{"formula": "wurtzite GaN", "case": "Fe–Mg defect pair (FeGa–MgGa), charge -1, spin 5/2, about Cs symmetry, nucleus: Ga with 4 N at 1.91 to 1.96 Å, 3.16 Å from the atom with the most spin, mean of 2 alike", "xc": "r2SCAN on HSE06 geometries", "remark": "the isotropic part lacks core polarization; in a test radical the isotropic part was over 25% off the all-electron value", "isotropic ⁶⁹Ga hyperfine coupling a [MHz]": 10.2, "axial ⁶⁹Ga hyperfine coupling b (A∥ = a + 2b) [MHz]": 1.46}
{"formula": "beta-Ga2O3", "case": "Sr substituting for Ga (SrGa), charge +2, spin 3/2, on the Ga site with 6 O at a mean 2.00 Å, about Cs symmetry, nucleus: Ga with 4 O at 1.83 to 1.92 Å, 4.67 Å from the atom with the most spin, mean of 2 alike", "xc": "r2SCAN on HSE06 geometries", "remark": "a lower, rearranged state exists; a state with opposed spins is lower; the ground state is unsure; the isotropic part lacks core polarization; in a test radical the isotropic part was over 25% off the all-electron value", "isotropic ⁶⁹Ga hyperfine coupling a [MHz]": -17.8, "axial ⁶⁹Ga hyperfine coupling b (A∥ = a + 2b) [MHz]": 0.29}